NaLiO (P63/mmc), (10-11) surface by DFT (r2SCAN) → surface energy 0.7 J/m2
tetragonal IrMnHf₂ (211) (P4/mmm), spin-paired calculation by DFT (r2SCAN) → surface energy 2.6 J/m2
triclinic Al₄GaNa₈HSi₆BO₂₆F (101) (P1) by DFT (r2SCAN) → surface energy 1.0 J/m2
orthorhombic Ga₂PtSc (112) (Cmcm) by DFT (r2SCAN) → surface energy 1.4 J/m2
L12 Ni₃Ge (110) by DFT (r2SCAN) → surface energy 2.1 J/m2
orthorhombic AlBiO₃ (011) (Pmc2₁) by DFT (r2SCAN) → surface energy 1.1 J/m2
orthorhombic LaTl₂Cl₅ (011) (Pnma) by r2SCAN+rVV10 → surface energy 0.3 J/m2
rhombohedral Sn₂CdAs₂ (011̄8) (R3̄m) by r2SCAN+rVV10 → surface energy 0.6 J/m2
CaAuSb (P63/mmc), (0001) surface, another cut by DFT (r2SCAN) → surface energy 1.0 J/m2
TaInAl2 (I4/mmm), (111) surface by DFT (r2SCAN) → surface energy 1.4 J/m2
rhombohedral Ta₂SnPbS₄ (0001) (R3m) by r2SCAN+rVV10 → surface energy 0.2 J/m2
tetragonal Sn₂Sc₃Ba₂O₂ (107) (I4/mmm) by DFT (r2SCAN) → surface energy 0.8 J/m2
tetragonal Sc₂P₃N₇ (001) (P4̄2₁m) by DFT (r2SCAN) → surface energy 2.0 J/m2
cubic BiRu₄Zr₃ (110) (Im3̄m) by r2SCAN+rVV10 → surface energy 1.8 J/m2
NaSr7Ir4Nb4O24 (R3), (2-1-13) surface by DFT (r2SCAN) → surface energy 1.5 J/m2
Zn2Ge2Te5 (P-3m1), (10-12) surface by r2SCAN+rVV10 → surface energy 0.3 J/m2
tetragonal Re₂V (102) (I4/mmm) by DFT (r2SCAN) → surface energy 3.6 J/m2
tetragonal UDyO₄ (111) (I4₁/amd) by DFT (r2SCAN) → surface energy 0.8 J/m2
orthorhombic Sc₇ZrV₇O₃₂C (100) (Fmm2) by DFT (r2SCAN) → surface energy 2.2 J/m2
ReIrSi2 (P21), (001) surface by DFT (r2SCAN) → surface energy 2.0 J/m2
monoclinic BiMgO₅P (010) (P2₁/c) by DFT (r2SCAN) → surface energy 0.9 J/m2
Hg6Ta3Pd2S6 (P321), (0001) surface by DFT (r2SCAN) → surface energy 0.2 J/m2
Hg2Cd2Te3Se (Pmm2), (122) surface by r2SCAN+rVV10 → surface energy 0.3 J/m2
tetragonal Al₂SiSe (103) (I4̄2d) by DFT (r2SCAN) → surface energy 0.9 J/m2
cubic Hf₃Sr₈Ge₅O₂₄ (110) (Pm3̄m) by DFT (r2SCAN) → surface energy 1.5 J/m2
trigonal Zr₃₀In₅CBi₁₈ (101̄1) (P3̄1m) by DFT-PBEsol → surface energy 1.3 J/m2
triclinic Fe₂AgF₇ (101̄) (P1̄) by DFT (r2SCAN) → surface energy 0.4 J/m2
hexagonal K₂Br (101̄5) (P6₃/mmc) by DFT (r2SCAN) → surface energy 0.2 J/m2
orthorhombic GaCu₂Ca₂ (112) (Immm) by DFT (r2SCAN) → surface energy 0.9 J/m2
rhombohedral Sn₂₇TiO₄₂ (0001) (R3) by r2SCAN+rVV10 → surface energy 0.1 J/m2
hexagonal Zr₂S (0001) (P6₃/mmc) by r2SCAN+rVV10 → surface energy 1.7 J/m2
orthorhombic Au₂₁Ag₁₂Pt₂Pd (001) (Pmmm) by RPBE → surface energy 0.6 J/m2